Computed values

[DFT (r2SCAN)] Hf3Si (I4/mmm), (101) surface, outermost layer half a layer of Si, subsurface Hf: surface energy per unit area = 1.81 J/m²
[DFT (r2SCAN)] Sr2AgAuO4 (C2/m), (110) surface, outermost layer half a layer of SrAg, subsurface O: half the trace of the surface stress tensor (tensile positive) = 0.4 N/m
[DFT (r2SCAN)] C14 MgCo2, (10-11) surface, outermost layer Co, subsurface MgCo: work function = 3.74 eV
[r²SCAN+rVV10] ZrS3 (P21/m), self-trapped hole (remark: no self-trapped carrier was found): trapping energy = 0.00 eV